Within r2SCAN+rVV10, an unsupported (110) nanosheet comprising 8 cationic layers of orthorhombic Pca21-ZrO2 (polar axis along c, 3 O per surface replaced by 2 F each, per 37 Å² cell) (remark: not checked against measurements; it may have no barrier to the lower form; only metastable) is found to have a cation Bader charge averaged over cation layer 7 (layer 1 at the face with the higher vacuum level) of 2.71 e and a cation Bader charge averaged over cation layer 8 (layer 1 at the face with the higher vacuum level) of 2.76 e.
a free-standing (011) film of 8 cation layers cut from polar orthorhombic (Pca21) HfO2 (polar axis c, with 1 × (3 O replaced by 2 N) on each face per 37 Å² cell) was studied in r2SCAN+rVV10 (remark: not checked against measurements), where its mean cation q_Bader (cation layer 7 from the +P face) equals 2.56 e and its mean cation q_Bader (cation layer 8 from the +P face) equals 2.51 e.
Within r2SCAN+rVV10, a free-standing (101) film of 8 cation layers cut from polar orthorhombic (Pca21) Hf0.5Zr0.5O2 (polar axis c, Hf and Zr in alternate planes, with 2 H2O taken up on each face and 1 × (H⁺ taken off on the positive face and H⁺ added on the negative face) per 37 Å² cell) (remark: not checked against measurements) is found to have a mean cation q_Bader (cation layer 7 from the +P face) of 2.68 e and a mean cation q_Bader (cation layer 8 from the +P face) of 2.66 e.